Simulation summary

ωB97M-V//ωB97X-D3(BJ) predicts that the reaction ZrOBr2(g) + e⁻ → ZrOBr⁺(g) + Br(g) + 2e⁻ (remark: not checked against measurements) has a thermodynamic threshold energy at 0 K of 11.50 eV.
ωB97M-V//ωB97X-D3(BJ) gives the gas-phase dissociative electron attachment e⁻ + ZnEtBr → ZnEt + Br⁻ (remark: not checked against measurements) a thermodynamic threshold energy at 0 K of 0.80 eV.
CCSD(T)//ωB97X-D3(BJ) predicts that the gas-phase dissociative ionization e⁻ + La(vinyl)Cl2 → LaCl2 + C2H3⁺ + 2 e⁻ (remark: not checked against measurements) has a thermodynamic threshold energy at 0 K of 12.07 eV.
PBE0-D3(BJ)//ωB97X-D3(BJ) gives the gas-phase DEA reaction C2F5CH2OH + e⁻ → CF3CF2CH2O + H⁻ (parent molecule: 2,2,3,3,3-pentafluoro-1-propanol) (remark: not checked against measurements) a thermodynamic threshold energy at 0 K of 3.73 eV.
CCSD(T)//ωB97X-D3(BJ) predicts that electron-attachment-induced dissociation of gaseous BiBr into Bi⁻ and a neutral bromine atom (remark: not checked against measurements) has a thermodynamic threshold energy at 0 K of 1.44 eV.
B2GP-PLYP-D3(BJ)//ωB97X-D3(BJ) gives the gas-phase dissociative ionization e⁻ + MoCp2(NH2) → MoCp2 + NH2⁺ + 2 e⁻ (remark: not checked against measurements) a thermodynamic threshold energy at 0 K of 13.54 eV.
B2GP-PLYP-D3(BJ)//ωB97X-D3(BJ) predicts that the gas-phase dissociative electron attachment e⁻ + MoMeCl → MoCl⁻ + CH3 (remark: not checked against measurements; a ground state's spin is unsure) has a thermodynamic threshold energy at 0 K of 1.25 eV.
PBE0-D3(BJ)//ωB97X-D3(BJ) predicts that the gas-phase dissociative ionization e⁻ + AlH2(SH) → AlH(SH)⁺ + H + 2 e⁻ (remark: not checked against measurements) has a thermodynamic threshold energy at 0 K of 10.58 eV.
r2SCAN-D4//ωB97X-D3(BJ) gives the gas-phase dissociative electron attachment e⁻ + Al(MeCp) → Al⁻ + MeCp (remark: not checked against measurements) a thermodynamic threshold energy at 0 K of 3.21 eV.
B2GP-PLYP-D3(BJ)//ωB97X-D3(BJ) predicts that the electron-attachment-induced fragmentation of vapor-phase MnO2 into MnO⁻ and neutral O (remark: not checked against measurements; spin-contaminated) has a thermodynamic threshold energy at 0 K of 2.74 eV.
ωB97M-V//ωB97X-D3(BJ) predicts that the gas-phase dissociative ionization e⁻ + SiI(NMe2) → SiI + NMe2⁺ + 2 e⁻ (remark: not checked against measurements; a ground state's spin is unsure; the ion is taken intact, though it has a lower isomer) has a thermodynamic threshold energy at 0 K of 12.78 eV.
PBE0-D3(BJ)//ωB97X-D3(BJ) gives the gas-phase dissociative ionization e⁻ + Ta(NEtMe)2 → Ta(NEtMe)⁺ (rearranged) + NEtMe + 2 e⁻ (remark: not checked against measurements; a ground state's spin is unsure) a thermodynamic threshold energy at 0 K of 10.12 eV.
r2SCAN-D4//ωB97X-D3(BJ) predicts that the gas-phase dissociative electron attachment e⁻ + InMe → In + CH3⁻ (remark: not checked against measurements) has a thermodynamic threshold energy at 0 K of 2.15 eV.
CCSD(T)//ωB97X-D3(BJ) predicts that the reaction IrOF3(g) + e⁻ → IrOF2⁺(g) + F(g) + 2e⁻ (remark: not checked against measurements; some of this molecule's thresholds have a large triples correction) has a thermodynamic threshold energy at 0 K of 13.34 eV.
r2SCAN-D4//ωB97X-D3(BJ) predicts that the gas-phase dissociative ionization e⁻ + GaMe(NMe2)2 → Ga(NMe2)2 + CH3⁺ + 2 e⁻ (remark: not checked against measurements) has a thermodynamic threshold energy at 0 K of 13.13 eV.
r2SCAN-D4//ωB97X-D3(BJ) predicts that the gas-phase dissociative electron attachment e⁻ + SiMe2(OMe) → SiMe(OMe) + CH3⁻ (remark: not checked against measurements) has a thermodynamic threshold energy at 0 K of 2.42 eV.